Calculated properties

LaScTiIr2 (I-4m2) was studied in vdW-DF, where its D(E) averaged from about 0.2 eV below to about 0.2 eV above E_F equals 0.971 states/eV per atom. The (100) surface plane of tetragonal AlAu3Pd4 (#139) (t_film = 6.1 Å) was studied in WC, where its D(E) averaged from about 0.2 eV below to about 0.2 eV above E_F equals 0.453 states/eV per atom. The (100) surface plane of orthorhombic Pd2V (#71) (t_film = 6.7 Å) was studied in r2SCAN meta-GGA (remark: doubtful), where its D(E) averaged from about 0.2 eV below to about 0.2 eV above E_F equals 0.816 states/eV per atom, its spin polarisation near the Fermi level equals 21.82 % and its max. atomic spin moment m_s equals 1.773 Bohr magnetons. Within r2SCAN+rVV10, trigonal PdCoSb2 (#164) is found to have a D(E) averaged from about 0.2 eV below to about 0.2 eV above E_F of 0.557 states/eV per atom and a mean magnitude of the group velocity on the Fermi surface of 5.447 10⁵ m/s. A 2D form of monoclinic PdTiZr2Te8 (#6) (1-layer) was studied in r2SCAN+rVV10, where its D(E) averaged from about 0.2 eV below to about 0.2 eV above E_F equals 0.283 states/eV per atom. The (110) surface plane of cubic W3Nb (#225) (t_film = 4.5 Å) was studied in HSE12s+SOC, where its D(E) averaged from about 0.2 eV below to about 0.2 eV above E_F equals 0.681 states/eV per atom. cubic Al2Y6C (#225) was studied in N12, where its D(E) averaged from about 0.2 eV below to about 0.2 eV above E_F equals 0.690 states/eV per atom. The (100) surface plane of tetragonal SnCu2Au2 (#127) (t_film = 10.4 Å) was studied in HSE06 hybrid DFT, where its D(E) averaged from about 0.2 eV below to about 0.2 eV above E_F equals 0.234 states/eV per atom. Within vdW-DF-cx, a (0001) thin film of CuAu3 (approximately 12 Å in thickness, {0001}-oriented in the parent hexagonal frame, silver in place of the outermost gold) (remark: doubtful) is found to have a D(E) averaged from about 0.2 eV below to about 0.2 eV above E_F of 0.505 states/eV per atom. Within r2SCAN+SOC, the (110) surface plane of monoclinic Pt3Si (t_film = 13.6 Å) is found to have a D(E) averaged from about 0.2 eV below to about 0.2 eV above E_F of 0.467 states/eV per atom. The (110) surface plane of orthorhombic Al3Ni3Co (#44) (t_film = 10.5 Å) was studied in r2SCAN meta-GGA, where its D(E) averaged from about 0.2 eV below to about 0.2 eV above E_F equals 0.572 states/eV per atom, its spin polarisation near the Fermi level equals -22.64 % and its max. atomic spin moment m_s equals 1.770 Bohr magnetons. Within HSE06 hybrid DFT, a (100) film of AuCu2Zn (about 8 Å thick, with Ag for the outermost Au) (remark: doubtful) is found to have a D(E) averaged from about 0.2 eV below to about 0.2 eV above E_F of 0.250 states/eV per atom.